DFT results

| formula | space group | system | method | remark | result |
|---|---|---|---|---|---|
| clean Cu(111) | - | C atom (bonded to 2 H, N and C; one of 2 alike) of intact adsorbed ethylenediamine, θ = 1.14 nm⁻² | PBEsol ΔSCF on r²SCAN+rVV10 geometries | its lab check passed, but had no case like this; the hole is probably overscreened in this small cell | BE(C 1s) relative to the Fermi edge with single-line experimental calibration 286.70 eV |
| clean Mo(110) | - | H2O adsorbed on a full inhibitor layer of 3-hexyne (bound by hexyne → C6H9* + ½ H2; 3.3 per nm²), 1.54 nm² supercell, gas pressure 10 Pa | transition-state theory on optB88-vdW//r²SCAN+rVV10 | r2SCAN+rVV10 missed its lab check on layers' densities and losses | log10 of the equilibrium fractional coverage by the intact molecule at 250 °C, ignoring reactions -8.7 |
| hydroxylated monoclinic ZrO2(-111), with 4.5 bridging OH per nm² | - | reaction O-H* + Si(nPr)(OMe)3 → O-Si(nPr)(OMe)2* + MeOH (Si(nPr)(OMe)3 = trimethoxy(propyl)silane), 1.33 nm² cell | r²SCAN+rVV10 | this method missed its lab check on barriers | apparent barrier (transition state vs. separated reactants) -1.72 eV |
| gas-phase ReCl2 fragmenting into ReCl and atomic chlorine | - | - | CCSD(T)//ωB97X-D3(BJ) | not checked against measurements; includes a large, rough spin-orbit shift; a ground state's spin is unsure | 0 K bond dissociation energy 4.42 eV |
| gaseous SiF2 | - | name: silicon difluoride | CCSD(T)//ωB97X-D3(BJ) | not checked against measurements | EA_vert 0.13 eV; negative-ion vertical detachment energy 0.43 eV |
| Si–Si bond rupture in aqueous medium with NH3 as the etching species (silicon represented by the cluster Si(SiH3)(OH)2–SiH3) | - | explicit solvation by 3 further H2O, 1 mol dm⁻³ etchant, by an associative mechanism | DLPNO-CCSD(T)/CBS//B3LYP-D4 plus ωB97M-V/SMD solvation | this method missed its lab check | free energy of the product complex with respect to the isolated reactants at 25 °C -55.0 kJ/mol |
| MoSi2 | I4/mmm | Ge on Si's site at the stacking fault on (110), with a shift of 1/4[1-11] | r²SCAN | - | Bader charge of Ge at the site nearest the fault plane -0.20 e; d_min(Ge–X) at the site nearest the fault plane, X = any neighboring atom 2.595 Å; Bader charge of Ge far from the fault -0.20 e; Ge nearest-neighbour distance far from the fault plane 2.609 Å; defect relaxation volume away from the fault, in the bulk-like region 2.4 Å³ |
| Pca2_1 HfO2:(Y,Sc) with 3.12% Y and 3.12% Sc on the cation sublattice and 1.56% charge-compensating V_O on the O sublattice | - | σ = 0, Hf30YScO63 SQS (one configuration), homogeneous P reversal through Pbcm, O anions traversing the metal planes | HSE06 on r²SCAN+rVV10 geometries | - | calculated VBM–CBM gap (at the transition state) 4.88 eV |